DFT results

We ran rev-vdW-DF2 on the reaction CH3CH2I* → CH3CHI* + H* on Mo(110) precovered with 10.7 O per nm² (1.12 nm² cell) (remark: this method missed its lab check on clean surfaces' barriers; the layer has a lower arrangement that the search missed; the layer rearranges into a higher form than its reference, and a lower one may exist; any barrier to entering the layer is left out; further bonds break past the saddle) and found that its energy of the transition state relative to the gas-phase reactant is -0.06 eV.

When CH₃CH(CH₃)OH* dissociating to CH₃CH(CH₂)OH* + H* on Ru(0001) at 1.9 chd/nm² (1.59 nm² cell, chd: 1,3-cyclohexadiene) is calculated with optB88-vdW//rev-vdW-DF2 (remark: the same calculation in rev-vdW-DF2 missed its lab check on clean surfaces' barriers; any barrier to entering the layer is left out), the energy of the transition state relative to the gas-phase reactant is -0.04 eV.

We ran optB88-vdW//rev-vdW-DF2 on the reaction Rh(MeCp)(chd)* → Rh(cyclo[C(CH2)CHCHCHCH])(chd)* + H* on Rh(211) precovered with 11.2 H per nm² (1.78 nm² cell, chd: 1,3-cyclohexadiene) (remark: the same calculation in rev-vdW-DF2 missed its lab check on clean surfaces' barriers; the saddle has no imaginary mode on a rigid slab) and found that its energy of the transition state relative to the gas-phase reactant is -1.43 eV and its energy of the transition state less that on the clean surface, both relative to the gas is 1.09 eV.

When the loss of one H atom from adsorbed H₂O₂ to the Ir(111) surface, leaving OOH* and H*, at a CO precoverage of 7.8 per nm² (1.03 nm² cell) is calculated with optB88-vdW//rev-vdW-DF2 (remark: the same calculation in rev-vdW-DF2 missed its lab check on clean surfaces' barriers; the layer rearranges into a higher form than its reference, and a lower one may exist; any barrier to entering the layer is left out), the energy of the transition state relative to the gas-phase reactant is 0.18 eV.